First-principles data

## NpHg₂O₄ (P1̄)
r2SCAN+rVV10 results
site magnetic moment (max.): 0.98 μB
saturation magnetization: 0.00 T
magnetic energy difference ΔE = E_other − EFM (lowest-energy other order): -8 meV per magnetic atom

## CuHo₂Ge₄O₁₂ (P1̄)
r2SCAN+rVV10 results
remark: 4f moments left out; the magnetic order is undecided
site magnetic moment (max.): 0.70 μB
saturation magnetization: 0.05 T
magnetic energy difference ΔE = E_other − EFM (lowest-energy other order): -1 meV per magnetic atom

## MgAg₃La₁₂Ge₄S₂₈ (P3)
r2SCANh results
remark: the magnetic order is undecided
site magnetic moment (max.): 0.16 μB
saturation magnetization: 0.01 T

## Mo₈VCu₁₅O₃₂ (P1)
r2SCAN results
remark: the magnetic order is undecided
site magnetic moment (max.): 1.36 μB
saturation magnetization: 0.03 T
magnetic energy difference ΔE = E_other − EFM (lowest-energy other order): 0.0 meV per magnetic atom

## Mo₂LiO₄ (Imma)
r2SCAN+U+rVV10 results
site magnetic moment (max.): 1.66 μB
saturation magnetization: 0.00 T
magnetic energy difference ΔE = E_other − EFM (lowest-energy other order): -116 meV per magnetic atom

## MnAl2Si (P63/mmc)
r2SCAN results
site magnetic moment (max.): 0.80 μB
saturation magnetization: 0.00 T
absolute value of the spin polarization at EF: 0.00 %
magnetic energy difference ΔE = E_other − EFM (lowest-energy other order): -12 meV per magnetic atom

## PtNiCeGe₂ (P2₁/m)
r2SCAN results
site magnetic moment (max.): 0.89 μB
saturation magnetization: 0.00 T
absolute value of the spin polarization at EF: 0.00 %
magnetic energy difference ΔE = E_other − EFM (lowest-energy other order): -9 meV per magnetic atom

## Co₅Mn₂SiB₂ (P4/mbm)
r2SCAN results
site magnetic moment (max.): 3.39 μB
saturation magnetization: 1.14 T
absolute value of the spin polarization at EF: 26 %
magnetic energy difference ΔE = E_other − EFM (lowest-energy other order): 50 meV per magnetic atom